{"compound": "BaSrSeTe(11-20) surface", "space_group": "R3m, no. 160", "system": "4.6 Å thick layer", "method": "PBEsol+D3(BJ)", "electron affinity [eV]": 2.08}
{"compound": "V2CS", "space_group": "R-3m, no. 166", "system": "I-for-S substitution (I_{S}), 1/7 substitution", "method": "DFT (LDA)", "remark": "doubtful: it includes the strain energy of another functional's geometry", "substitution energy [eV]": 3.35}
{"compound": "TiNb4C4", "space_group": "I4/m, no. 87", "system": "neutral Nb antisite on the Ti site (Nb_{Ti}), cell size N_atoms = 36", "method": "DFT (r2SCAN)", "mean outward shift of the defect site's first shell of neighbours [Å]": 0.035, "largest shift of a host atom [Å]": 0.036}
{"compound": "MgBi2Te4", "space_group": "R-3m, no. 166", "method": "PET-OMat-S+D3(BJ) (machine-learned potential)", "shear modulus (Hill average) [GPa]": 22.90, "Young's modulus (Hill average) [GPa]": 58.53, "elastic constant C11 [GPa]": 75.65, "elastic constant C12 [GPa]": 26.72, "elastic constant C13 [GPa]": 32.68, "elastic constant C33 [GPa]": 60.71}
{"compound": "Zr4CN3", "space_group": "P4/mmm", "system": "(110) surface, 9.2 Å film", "method": "r²SCAN+D3(BJ)", "work function [eV]": 2.27}
{"compound": "MgPtZn", "space_group": "F-43m, no. 216", "method": "PBEsol+SOC", "calculated band gap [eV]": 0.00}
{"compound": "Mg8Ga", "space_group": "I4/mmm", "system": "Sn substituting for Ga, 1 in 8", "method": "DFT (r2SCAN)", "lattice constant a [Å]": 9.407, "lattice constant c [Å]": 4.406, "mean distance from the doped site to its 12 nearest neighbours [Å]": 3.136, "change in volume per atom [%]": 0.593}
{"compound": "Mo2Ga2C", "space_group": "P63/mmc", "method": "DFT-PBEsol", "elastic constant C33 [GPa]": 372.9, "elastic constant C44 [GPa]": 84.19, "Poisson's ratio (Hill average)": 0.268}